{"formula": "PdZrF6", "sg": "R-3", "case": "at 6 GPa", "xc": "DFT (r2SCAN)", "calculated electronic band gap [eV]": 0.0}
{"formula": "PdSeBr", "sg": "C2/m", "xc": "rev-vdW-DF2", "calculated direct band gap [eV]": 0.966}
{"formula": "Sn3CGe2", "sg": "P-4m2", "xc": "r2SCAN-L", "density of electronic states g(E) within roughly 0.4 eV on either side of the Fermi level [states/eV per atom]": 0.138}
{"formula": "Sc4AsP3S8Se8", "sg": "C2", "xc": "hybrid DFT (HSE06)", "calculated electronic band gap [eV]": 1.8}
{"formula": "Sc4NiZnAlGa", "sg": "R3m", "xc": "DFT (r2SCAN)", "ΔEf [eV atom⁻¹]": -0.5}
{"formula": "PbGe2SSe2", "sg": "Imm2", "case": "at 2 GPa", "xc": "DFT-LDA", "remark": "doubtful: the k-points may have missed a band edge, or a crossing of bands", "calculated direct band gap [eV]": 0.407}
{"formula": "Fe4Pt3Mn", "sg": "C2/m", "xc": "HISS", "density of electronic states g(E) within roughly 0.2 eV on either side of the Fermi level [states/eV per atom]": 0.328, "spin polarisation near the Fermi level [%]": -42.67, "maximum atom-resolved spin moment [Bohr magnetons]": 4.061}
{"formula": "BaSrCuP2", "sg": "Cmc2_1", "case": "+2% (001) biaxial strain, out-of-plane dimension fixed", "xc": "hybrid DFT (HSE06)", "calculated electronic band gap [eV]": 0.0}
{"formula": "GdLi2Au3", "sg": "P4/mmm", "xc": "DFT (PBEsol)", "volumetric mass density [g/cm3]": 12.08, "mean nearest-neighbor separation [Å]": 2.784, "a [Å]": 3.304, "unit cell dimension c [Å]": 9.595, "⟨dNN⟩ (Gd site, 14-fold coordination) [Å]": 3.173}
{"formula": "Ta11Cr", "sg": "Cmmm", "case": "biaxial ε∥ = -0.8%, (100) plane", "xc": "DFT (PBEsol)", "volume per atom [Å³/atom]": 17}
{"formula": "TiMo3Co8", "sg": "P3m1", "xc": "DFT (PBEsol)", "net magnetic moment μ [μ_B/atom]": 0.1}
{"formula": "RhSn2", "sg": "Fm-3m", "xc": "DFT (r2SCAN)", "a [Å]": 6.352, "volumetric mass density [g/cm3]": 8.821, "mean nearest-neighbor separation [Å]": 2.750, "experiment": "RhSn2 (CoGe2 type): density = 9.39 g/cm³ (low-temperature form)"}